Simulation summary

c-silicon, substitutional rhodium (Rh(Si)), charge 0, spin 1/2, about C3v symmetry, nucleus: Si with 1 Rh at 2.30 Å and 3 Si at 2.35 to 2.39 Å, 3.9 Å from the atom with the most spin, mean of 3 alike
functional: r2SCAN on HSE06 geometries
remark: sensitive to the k-mesh
Voronoi spin population of the atom: 0.039 electrons